At the r²SCAN level, YInTe2 (R-3m) shows a K_0 of 32 GPa.